DFT results

formula, symmetry, case, functional, remark, result
CH₂CHCH adsorbed at 5.7 SiCl nm⁻² precoverage on the Ni-terminated δ-Ni₂Si(100) surface (axes b<a<c), -, slab cell with a surface area of 1.05 nm², r2SCAN+rVV10//rev-vdW-DF2, "the same calculation in rev-vdW-DF2 missed its lab check on clean surfaces; the layer rearranges into a higher form than its reference, and a lower one may exist", formation energy with CH₄(g) and H₂(g) as reference states 3.53 eV; ΔE_ads relative to the clean surface (positive = weaker adsorption) 0.48 eV
AlH₃* → AlH₂* + H* on Pt(111), -, -, harmonic transition-state theory on r2SCAN+rVV10//rev-vdW-DF2, the same calculation in rev-vdW-DF2 missed its lab check on barriers; a bond is so stretched that an adsorbate may be little more than its pieces, "log10 kb (s⁻¹ per site, unit coverages) at 300 °C 9.8"
amorphous indium gallium zinc oxide with an atomic ratio of In:Ga:Zn = 2:1:2, -, "Zn atom (bonded to 4 O; 3.12 Å from the defect) at an O vacancy (charge +2; the missing O was bonded to 2 In and 1 Ga; nearest metals Ga at 2.0 Å, In at 2.4 Å, In at 2.4 Å, Zn at 3.1 Å and Ga at 3.3 Å)", DFT-r2SCAN, such values missed their lab check; a learned potential made the glass, ⁶⁷Zn quadrupolar coupling constant C_Q 16.6 MHz; quadrupole asymmetry parameter η 0.45
the gas-phase ligand exchange RhF6 + SiH3N(CH3)2 → Rh(N(CH3)2)F5 + SiH3F, -, -, r2SCAN-D4//ωB97X-D3(BJ), not checked against measurements; spin-contaminated, 298 K reaction enthalpy -297.1 kJ/mol
N_O with added H near the a-Al₂O₃/a-InGaZn₄O₇ interface, -, at a depth of 2.2 Å in amorphous InGaZn₄O₇ from interface 1, DFT-r2SCAN, one site in one model; the passivant doesn't stay bonded at the defect; its depth differs with its charge; not checked against measurements, "detachment energy of hydrogen as a free atom, with the charge state staying at +1 4.51 eV"
HfZrO₄, No. 7, "lanthanum–yttrium complex (LaZr–YZr), polar orthorhombic phase, Hf and Zr in alternate (001) planes, charge -1, spin 1/2, about C1 symmetry, nucleus: O with 1 Zr at 2.12 Å, 2 Hf at 2.13 to 2.24 Å and 1 La at 2.44 Å, 4.64 Å from the atom with the most spin", r2SCAN on HSE06 geometries, this charge is never the stable one, ¹⁷O quadrupole coupling constant -1.51 MHz; Voronoi atomic spin population ρ 0.024 electrons
surface reaction (CH₃)₂NNH₂(ads) → CH₃N(CH₂)NH₂(ads) + H(ads) on Rh(111) precovered with 1.9 ethylcyclopentadienyl groups per nm², -, slab cell with a surface area of 1.57 nm², rev-vdW-DF2, this method missed its lab check on clean surfaces' barriers, energy barrier for the surface reaction from the adsorbed initial state 0.75 eV
Ta–O bond cleavage in TaO(OH)₂-OTaO(OH)₂ (a cluster model of Ta₂O₅) by H₃PO₄ in aqueous solution, -, "2 additional explicit water molecules, 1 M etchant, pathway in which the metal first binds the incoming group", PBE0-D3(BJ)/SMD//B3LYP-D4, "this method missed its lab check; includes the metal's uptake of water; the metal may hold too few waters; forms with a further bridge, which can be much lower, were left out", "relative Gibbs energy of the post-reaction complex (25 °C, separated reactants as zero) -52.5 kJ/mol"